Simulation summary

With GGA-PBEsol, we obtain for monoclinic magnesium aluminum gallium oxide Mg2Al3GaO8 [Cm] a formation energy per atom of -2.74 eV/atom.

Calculations on triclinic indium aluminum gallium selenide In2AlGaSe6 [P1] (at 6 GPa) with GGA-PBEsol (remark: doubtful) yield an ε(0) of 13.3.

Calculations on CdSiN2 [I-4m2] with HISS yield a volume per atom of 19.1 A^3/atom.

Calculations on trigonal BaPdPO6 [P312] with GGA-PBEsol yield a lowest zone-centre optic mode frequency (negative when imaginary) of 93.33 cm-1.

With BEEF-vdW, we obtain for orthorhombic hafnium zirconium niobium nitride HfZr2NbN4 [Pmmm] a near-Fermi-level density of states (DOS, window half-width ≈ 0.2 eV) of 0.341 states/eV per atom.

Calculations on MgBiAsO4 [Cm] with r²SCAN+D3(BJ)-ATM yield a formation energy per atom of -1.68 eV/atom.

When BaWO4 (I41/a) is measured, the formation enthalpy is -2.91 eV/atom (298 K). With LDA, we obtain for BaWO4 [I41/amd] a formation energy per atom of -2.86 eV/atom.

Calculations on orthorhombic TiGeTe4 [P21212] with MACE-MPA-0 (machine-learned potential) yield a formation energy per atom of -0.30 eV/atom.